Calculated properties

## Y2InGaO6 (No. 187)
HSE06@PBE results
calculated smallest direct gap: 4.242 eV

## silicon diselenide (No. 152)
PET-OMat-S+D3(BJ) (machine-learned potential) results
formation energy: -0.30 eV/atom
measured: SiSe2 (phase not stated): formation enthalpy -177.6 kJ/mol (single crystal, 298.15 K, fluorine combustion calorimetry)

## Zr2V3Pb3Si (P-62m)
GGA-PBE results
largest spin moment on one atom: 1.600 μB

## AuI (P63mc)
LDA results
lowest optical phonon at the zone centre (negative if imaginary): 15.76 cm⁻¹